* W diffusion along the (10-13)[1-210] symmetric tilt grain boundary in hcp Ru: RPBE (remark: the same calculation in r2SCAN missed its lab check) migration energy of the substitutional tungsten–ruthenium vacancy complex along [12̄10] 1.21 eV, migration energy of the substitutional tungsten–ruthenium vacancy complex along [303̄2̄] 2.80 eV
* SiO2 on 4H-SiC(1-100), Si atom (bonded to 3 O at 1.65 to 1.72 Å; 1.5 Å from the defect's centre; 5.5 Å into the amorphous SiO2 from the interface) at an O vacancy (charge 0; 4.6 Å into the amorphous SiO2 from the interface) in a stack: DFT-HSE06 (remark: one small model of the interface) IAO partial charge on Si in the ground state 1.39 e
* surface reaction Ir(acac)2(ads) + O(ads) → Ir(CH₃C(O)CHC(CH₂)O)(acac)(ads) + OH(ads) on Ir(100), acac: acetylacetonate: harmonic transition-state theory on optB88-vdW//rev-vdW-DF2 (remark: the same calculation in rev-vdW-DF2 missed its lab check on barriers; the barrier may be too low, as DFT didn't follow the whole path; the barrier may be far too high, as the path may not begin at the reactant's lowest pose) base-10 logarithm of the per-site forward rate constant in s⁻¹ at 200 °C and unit coverages -0.9, base-10 logarithm of the per-site forward rate constant in s⁻¹ at 300 °C and unit coverages 1.2, base-10 logarithm of the per-site forward rate constant in s⁻¹ at 400 °C and unit coverages 2.7, log10 of the backward rate constant in site⁻¹ s⁻¹ at 300 °C and unit coverages -3.0
* amorphous Ga-Zn oxide (Ga:Zn = 5:1), O atom (bonded to 3 Ga; 2.91 Å from the defect) at an O vacancy (charge +2; the missing O was bonded to 3 Ga; nearest metals Ga at 2.2 Å, Ga at 2.3 Å, Ga at 2.4 Å, Ga at 2.9 Å and Ga at 3.3 Å): DFT-r2SCAN (remark: such values missed their lab check; a learned potential made the glass) C_Q(¹⁷O) 6.37 MHz, electric-field-gradient (EFG) asymmetry η 0.55
* amorphous In-Ga-Zn oxide (In:Ga:Zn = 2:3:1), Ga atom (bonded to 4 O; 3.60 Å from the defect) at interstitial H (charge +1; as a hydroxyl; nearest metals Ga at 2.4 Å, Ga at 2.6 Å, In at 2.7 Å, Ga at 2.8 Å and Ga at 3.0 Å): LAK on r2SCAN geometries (remark: such values missed their lab check; a learned potential made the glass) nuclear quadrupole coupling constant C_Q of ⁷¹Ga 11.7 MHz
* Al(CH₃)₃(a) → Al(CH₃)₂(a) + CH₃(a) on Mo(321) precovered with 3.6 × 10¹⁴ N(CH₃)₂/cm², slab cell with a surface area of 1.11 nm²: harmonic transition-state theory on RPBE//rev-vdW-DF2 (remark: the layer rearranges into a higher form than its reference, and a lower one may exist; may be too fast, as any rise to the separated fragments isn't counted) log10(reaction probability per collision from the gas) at 300 °C, site blocking by the layer ignored -24.3
* cubic ruthenium monosilicide [Pm3̄m], I bound to the Ru vacancy: DFT-r2SCAN (remark: not checked against measurements; the small cell strains the interstitial, raising its energy) log₁₀ cv for 50% I trapping at 100 °C (cv in vacancies per host atom) -64.9, log₁₀ cv for 50% I trapping at 400 °C (cv in vacancies per host atom) -35.6, log₁₀ cv for 50% I trapping at 800 °C (cv in vacancies per host atom) -22.1
* HfO₂, antipolar o-phase (Pbca), Ca on 3.12% of cation sites, 1.56% of O sites vacant for charge compensation and another 3.12% of O sites vacant without compensation, σ = 0, single SQS configuration, Hf₃₁CaO₆₁: r2SCAN+rVV10 (remark: not checked against measurements) computed electronic band gap (counting any defect levels) 1.85 eV
* diamond (carbon), As_C–Cᵢ pair, charge 0, spin 1/2, about Cs symmetry, nucleus: C with 4 C at 1.50 to 1.56 Å, 2.17 Å from the atom with the most spin, mean of 2 alike: DFT-HSE06 (remark: its atoms moved far from the named sites) smallest-magnitude principal value of the ¹³C hyperfine tensor 39.1 MHz, ¹³C hyperfine tensor eigenvalue with the second-largest absolute value 39.8 MHz, largest-magnitude principal component of the carbon-13 HFC tensor 51.2 MHz, core polarisation term of the ¹³C isotropic HFCC -2.57 MHz
* amorphous In-Zn-O with In:Zn = 2:1, O atom (bonded to 4 In; 2.76 Å from the defect) at an O vacancy holding one H (charge -1; as H on metal; the missing O was bonded to 3 In; nearest metals In at 1.8 Å, In at 2.0 Å, In at 3.0 Å, In at 3.5 Å and Zn at 3.5 Å): DFT-r2SCAN (remark: not checked against measurements; a learned potential made the glass; it may ionize in a larger cell; metals trap two of the electrons, and in HSE06 such forms are almost never as stable as charge +1; includes a lasting rearrangement of the glass; without the cell's charged background, about 0.2 eV higher per unit of positive charge; with the core hole its sign may differ) initial-state O 1s core-level binding energy shift relative to the O average in the defect-free film 0.03 eV, ΔEB(O 1s, initial state) with respect to the same site in the defect-free cell 0.25 eV
* rutile GeO2 [P42/mnm], vacancy of O next to interstitial H, charge +1, C2v symmetry, local vibrational mode: the 2nd highest of 3: DFT-r2SCAN (remark: the H fills the vacancy) ω_harm 994 cm^-1
* amorphous oxide with a metal composition of In:Ga:Zn = 1:1:2, metal atom (of those within 4 Å) whose 1s level changes most at interstitial H (charge +1): HSE06 on r2SCAN geometries (remark: such values missed their lab check; a learned potential made the glass; some sites include a lasting rearrangement of the glass) mean abs(C_Q) of ⁶⁷Zn for 17 sites with Zn as that atom 23.6 MHz, unsigned ⁶⁷Zn QCC (C_Q), min. over 17 Zn sites 12.9 MHz, maximum absolute nuclear quadrupole coupling constant C_Q of zinc-67 among 17 sites where that atom is zinc 50.6 MHz, 1σ scatter of absolute ⁶⁷Zn C_Q values over 17 sites occupied by Zn 9.2 MHz, mean absolute ⁷¹Ga quadrupolar coupling constant C_Q over 11 sites where that atom is Ga 17.9 MHz, ⁷¹Ga QCC magnitude (C_Q), min. of 11 sites where the metal is Ga 7.2 MHz
* La in place of Zr paired with a vacancy of O at the 180° domain wall on (100) in polar orthorhombic (Pca21) ZrO2, with the tetragonal pattern reversed and the polar layers in register, charge +1, defect at (0, 0, 0) and (-0.25, -0.25, 0.25) of the non-polar parent's cell, 3-fold O site, one defect per 51 Å² of wall: r2SCAN+rVV10 (remark: not checked against measurements; uncorrected for its images' field, which can attract the wall) magnitude of ΔE between the domains on either side of the wall 0.004 eV
* chlorinated rutile TiO2(110), with 2.6 terminal Cl and 2.6 bridging Cl per nm², C atom (bonded to 3 H and C) of intact adsorbed EtSH, coverage 0.87 per nm²: PBEsol ΔSCF on r2SCAN+rVV10 geometries (remark: its lab check passed, but had no case like this) C 1s binding energy (referenced to the vacuum level of the adsorbate-free surface, calibrated to one measured line) 290.59 eV
* (CH₃)₃CNH₂* → CH₃C(CH₂)(CH₃)NH₂* + H* on Rh(111) precovered with 9.9 F/nm², slab cell with a surface area of 1.01 nm²: RPBE//rev-vdW-DF2 activation barrier relative to the adsorbed reactant 1.02 eV, difference in gas-referenced transition-state energy between the covered and clean surfaces (covered − clean) -0.47 eV
* interstitial O near the Al₂O₃/GaAs(001) interface, the GaAs being Ga-terminated, 0.5 Å into the GaAs from interface 2, the lower cation-terminated (001) face of GaAs against Al2O3, bonded to 1 As + 1 Ga at charge 0, bonded to 1 Al + 2 Ga at charge -2, Fermi level at the VBM of GaAs, against O2 molecules: HISS (remark: one site in one model; not checked against measurements) defect formation energy E_f for q = 0 -1.50 eV